Calculated properties

| Crystal | Symmetry | Case | expt. | Functional | Remark | Electron affinity (EA) [eV] |
|---|---|---|---|---|---|---|
| monoclinic ZrO2 | P21/c | (001)-oriented surface, 10.6 Å slab | ZrO2 (phase not stated): electron affinity 2.4 eV | DFT (PBE) | - | 3.2 |
| ZrPtSe2Te2 | Pm | 2D form, 1L | - | PBE+D3(BJ) | doubtful | 4.6 |
| rutile GeO2 | P42/mnm | (100) surface, 6.6 Å film | - | TPSS | - | 5.9 |
| Na2Te | Fm-3m | (111)-oriented surface, 4.1 Å slab | - | PBE0@PBE | - | 1.3 |
| Li2Bi2Se3S | Imm2 | (100) surface, 8.4 Å film | - | PBE0@PBE | - | 3.7 |
| HgTe | F-43m | (110) surface, 6.9 Å film | HgTe (F-43m): electron affinity 5.5 eV | DFT (PBE) | - | 3.6 |
| HfZrSe6 | Pm | sheet, 1 layer | - | DFT (LDA) | doubtful | 5.3 |
| Pb4SnSe5 | R-3m | (010)-oriented surface, 4.3 Å slab | - | hybrid DFT (HSE06) | - | 3.1 |
| ordered InSe0.5S0.5 | R3m | 2D form, 4-layer | - | DFT (LDA) | doubtful: the run may have ended in a false, metastable or unconverged electronic or spin state | 5.5 |
| ordered K0.5Na0.5H | - | thin (110)-oriented layer, thickness ≈ 10 Å, indexed as {100} in the underlying cubic cell | - | DFT (LDA) | - | 1.4 |
| akimotoite (MgSiO3) | R-3 | (11-20)-oriented surface, 7.1 Å slab | - | DFT (r2SCAN) | - | 2.7 |
| Ag3SnP7 | P21/m | (010) surface, 11.0 Å film | - | DFT (PBEsol) | - | 5.0 |
| ordered As2S1.5Se1.5 | - | 2D form | - | DFT (PBE) | doubtful | 4.3 |
| YNbO4 | P2/c | (001)-oriented surface, 10.6 Å slab | - | DFT (PBE) | - | 3.7 |
| Ta2O5 | Cmmm | (010)-oriented surface, 6.6 Å slab | Ta2O5 (phase not stated): electron affinity 3.3 eV | HSE06@PBE | - | 3.1 |
| ordered In0.5Ga0.5Te | P63mc | 2D form, 1L | - | r2SCAN+D3(BJ)-ATM | doubtful | 3.8 |
| M-YTaO4 | - | (010)-oriented surface, 16.6 Å slab | - | DFT (PBE) | - | 3.5 |
| ordered Sn0.5Si0.5O2 | Pmn21 | (100)-oriented surface, 9.0 Å slab | - | HSE06@PBE | - | 5.8 |
| LiOH | P4/nmm | 2D form, 2-layer | - | r2SCAN+D3(BJ) | - | 0.6 |
| Sn2ZrPtS8 | - | 2D form | - | SCAN | - | 5.4 |
| HfPtGe2 | Pmn21 | (100)-oriented surface, 3.8 Å slab | - | DFT (PBEsol) | - | 4.1 |
| HfSiC2 | R3m | (11-20)-oriented surface, 6.6 Å slab | - | WC | - | 2.8 |
| BiSbI6 | P312 | 2D form, 2-layer | - | PBE0@PBE | - | 3.5 |
| ordered MgSe0.4Te0.6 | C2/m | (100)-oriented surface, 9.2 Å slab | - | PBEsol+D3 | - | 3.7 |